{"formula": "C18H20N4O4", "sg": "P1, #1", "xc": "r²SCAN+rVV10", "mean Bader basin volume (C) [Å³]": 9.4, "mean Bader basin volume (H) [Å³]": 5.6, "mean Bader basin volume (O) [Å³]": 17.0, "mean Bader basin volume (N) [Å³]": 12.3}
{"formula": "La6Mg23Ge", "sg": "Fm-3m, #225", "xc": "r2SCAN", "mean Bader basin volume (La) [Å³]": 29.3, "mean Bader basin volume (Mg) [Å³]": 25.1, "mean Bader basin volume (Ge) [Å³]": 35.6}
{"formula": "Ag3MnS4", "sg": "I-42m, #121", "xc": "r2SCAN", "mean Bader basin volume (Ag) [Å³]": 21.0, "mean Bader basin volume (Mn) [Å³]": 11.0, "mean Bader basin volume (S) [Å³]": 24.8}
{"formula": "Ca5Al2Bi6", "sg": "Pbam, #55", "xc": "r²SCAN+rVV10", "mean Bader basin volume (Ca) [Å³]": 15.4, "mean Bader basin volume (Al) [Å³]": 14.9, "mean Bader basin volume (Bi) [Å³]": 48.3}
{"formula": "Ti5GaAl4", "sg": "P4/mmm", "xc": "r2SCAN", "mean Bader basin volume (Ti) [Å³]": 12.8, "mean Bader basin volume (Ga) [Å³]": 19.1, "mean Bader basin volume (Al) [Å³]": 19.1}
{"formula": "BaGa2O4", "sg": "P63", "xc": "r2SCAN", "mean Bader basin volume (Ba) [Å³]": 25.3, "mean Bader basin volume (Ga) [Å³]": 9.1, "mean Bader basin volume (O) [Å³]": 16.5}
{"formula": "MoPt12Cu3", "sg": "P4/mmm, #123", "xc": "r2SCAN", "mean Bader basin volume (Mo) [Å³]": 11.9, "mean Bader basin volume (Pt) [Å³]": 16.0, "mean Bader basin volume (Cu) [Å³]": 10.0}
{"formula": "Cu3Pd3S8", "sg": "R-3m, #166", "xc": "r2SCAN", "mean Bader basin volume (Cu) [Å³]": 12.5, "mean Bader basin volume (Pd) [Å³]": 13.9, "mean Bader basin volume (S) [Å³]": 20.3}
{"formula": "Sc3Ru2Sn", "sg": "P4/mmm", "xc": "r2SCAN", "mean Bader basin volume (Sc) [Å³]": 10.7, "mean Bader basin volume (Ru) [Å³]": 24.4, "mean Bader basin volume (Sn) [Å³]": 28.3}
{"formula": "Sc4HfRh5", "sg": "P4/mmm, #123", "xc": "r2SCAN", "mean Bader basin volume (Sc) [Å³]": 10.2, "mean Bader basin volume (Hf) [Å³]": 12.8, "mean Bader basin volume (Rh) [Å³]": 22.8}
{"formula": "Cs3K3MnCl8", "sg": "R-3m", "xc": "r²SCAN+U+rVV10", "mean Bader basin volume (Cs) [Å³]": 37.9, "mean Bader basin volume (K) [Å³]": 21.4, "mean Bader basin volume (Mn) [Å³]": 11.9, "mean Bader basin volume (Cl) [Å³]": 35.4}
{"formula": "Mg4Rh", "sg": "I4/m, #87", "xc": "r2SCAN", "mean Bader basin volume (Mg) [Å³]": 9.8, "mean Bader basin volume (Rh) [Å³]": 55.3}
{"formula": "Ta4BSe5", "sg": "C2/m, #12", "xc": "r2SCAN", "mean Bader basin volume (Ta) [Å³]": 13.4, "mean Bader basin volume (B) [Å³]": 12.4, "mean Bader basin volume (Se) [Å³]": 26.0}
{"formula": "C16H36I8N4O4Pb3", "sg": "P-1, #2", "xc": "r²SCAN+rVV10", "mean Bader basin volume (N) [Å³]": 9.8, "mean Bader basin volume (H) [Å³]": 6.4, "mean Bader basin volume (Pb) [Å³]": 27.0, "mean Bader basin volume (C) [Å³]": 8.1, "mean Bader basin volume (O) [Å³]": 15.4, "mean Bader basin volume (I) [Å³]": 52.4}
{"formula": "TiMnCoRh", "sg": "F-43m, #216", "xc": "r2SCAN", "mean Bader basin volume (Ti) [Å³]": 9.3, "mean Bader basin volume (Mn) [Å³]": 11.3, "mean Bader basin volume (Co) [Å³]": 14.2, "mean Bader basin volume (Rh) [Å³]": 19.4}
{"formula": "CuMg2Nb2O8", "sg": "C2/c, #15", "xc": "r²SCAN+U", "mean Bader basin volume (Cu) [Å³]": 9.1, "mean Bader basin volume (Mg) [Å³]": 4.7, "mean Bader basin volume (Nb) [Å³]": 9.3, "mean Bader basin volume (O) [Å³]": 13.4}
{"formula": "BiFePaO5", "sg": "C2/c, #15", "xc": "r²SCAN+U", "mean Bader basin volume (Bi) [Å³]": 18.2, "mean Bader basin volume (Fe) [Å³]": 12.3, "mean Bader basin volume (Pa) [Å³]": 15.8, "mean Bader basin volume (O) [Å³]": 14.2}
{"formula": "CaCoAs2O7", "sg": "P21/c, #14", "xc": "r²SCAN+U", "mean Bader basin volume (Ca) [Å³]": 11.9, "mean Bader basin volume (Co) [Å³]": 10.8, "mean Bader basin volume (As) [Å³]": 7.8, "mean Bader basin volume (O) [Å³]": 15.1}
{"formula": "Ca3Mg3In8", "sg": "Immm, #71", "xc": "r2SCAN", "mean Bader basin volume (Ca) [Å³]": 16.2, "mean Bader basin volume (Mg) [Å³]": 11.2, "mean Bader basin volume (In) [Å³]": 35.0}
{"formula": "VRuIr", "sg": "Cmcm, #63", "xc": "r2SCAN", "mean Bader basin volume (V) [Å³]": 9.1, "mean Bader basin volume (Ru) [Å³]": 14.6, "mean Bader basin volume (Ir) [Å³]": 17.1}
{"formula": "Ba4Sn2Bi5", "sg": "P2/m, #10", "xc": "r²SCAN+rVV10", "mean Bader basin volume (Ba) [Å³]": 30.4, "mean Bader basin volume (Sn) [Å³]": 37.4, "mean Bader basin volume (Bi) [Å³]": 43.3}
{"formula": "PbZnNiO4", "sg": "Imma, #74", "xc": "r²SCAN+U", "mean Bader basin volume (Pb) [Å³]": 13.3, "mean Bader basin volume (Zn) [Å³]": 11.4, "mean Bader basin volume (Ni) [Å³]": 8.9, "mean Bader basin volume (O) [Å³]": 12.7}
{"formula": "RbAgMg2Br6", "sg": "C2/c", "xc": "r²SCAN+rVV10", "mean Bader basin volume (Rb) [Å³]": 27.1, "mean Bader basin volume (Ag) [Å³]": 24.9, "mean Bader basin volume (Mg) [Å³]": 6.7, "mean Bader basin volume (Br) [Å³]": 43.3}
{"formula": "La6As2TeSe3", "sg": "C2/m, #12", "xc": "r²SCAN+rVV10", "mean Bader basin volume (La) [Å³]": 23.6, "mean Bader basin volume (As) [Å³]": 35.3, "mean Bader basin volume (Te) [Å³]": 40.0, "mean Bader basin volume (Se) [Å³]": 33.9}